DFT results

1. BaCaPb (P4/nmm), (101) surface, 17.8 Å film: r2SCAN+rVV10 E_surf 0.94 J m-2
2. Ag3P11 (Cm), Sn substituting for P (site 5 of 7), 1 in 22: r2SCAN ΔE_sub 0.74 eV
3. Sr2Pt3Ga4Sn (P-4m2), strontium-site potassium, 1 out of 8: PBEsol (remark: doubtful) ΔE_sub 1.82 eV
4. U2N3 (diuranium trinitride) (P-3m1), (0001) face, 5.7 Å thick film: rVV10 electron work function 4.19 eV
5. AgCu2Al (Pmmn): GAM (remark: doubtful: it includes the strain energy of another functional's geometry) enthalpy of formation 0.00 eV atom⁻¹
6. double perovskite strontium aluminum tantalate (Fm-3m), aluminum-site platinum, 1 out of 4: HSE06 (remark: doubtful) total spin moment m_s of the cell 1 Bohr magnetons, highest spin moment of any atom 0.692 Bohr magnetons
7. Ga3Al3As4Sb2 (Pmm2), neutral gallium-on-antimony antisite (site 2 of 2), 24-atom simulation cell: PBEsol (remark: doubtful) total spin moment m_s of the cell 0.462 Bohr magnetons, highest spin moment of any atom 0.065 Bohr magnetons
8. SnHg3Se4 (I-42m), (100) surface, 15.7 Å film: rMS-RPBEl (remark: doubtful: it includes the strain energy of another functional's geometry) E_surf 0.11 J m-2
9. Nb2TaMo (Fm-3m): r2SCAN cell volume per atom 17.3 Å^3/atom
10. NiAuSnBi (P3m1), (11-20) face, 6.3 Å thick film: PBEsol E_surf 0.89 J m-2
11. RbCaCO3F (P-6m2), (11-20) surface, 7.7 Å film: r2SCAN+D3(BJ)-ATM E_surf 0.58 J m-2
12. MgCdZn2O4 (I-4m2): HSE06 calculated widest gap in the density of states around E_F 1.851 eV, calculated E_gap (HOMO-LUMO) 1.851 eV
13. YIrSi (Pnma): HISS near-Fermi-level density of states (DOS, window half-width ≈ 0.4 eV) 0.155 states/eV per atom
14. SnAs4S7 (Cm): PET-MAD-S 1.6 (machine-learned potential) (remark: doubtful: it relaxed to a cell whose proportions differ from the given one's by over 8%) enthalpy of formation -0.15 eV atom⁻¹
15. Ca3AgGa3Sn2 (P-62m), (10-10) surface, 12.5 Å film: r2SCAN nearest-neighbor distance averaged over all atoms 2.867 Å, distance between the top and bottom atomic planes of the slab 11.24 Å, shortest nearest-neighbor distance 2.765 Å
16. CsFeGaF6 (P312): PET-OMat-S (machine-learned potential) lowest Γ-point phonon frequency excluding acoustic modes (imaginary reported as negative) 57.82 cm^-1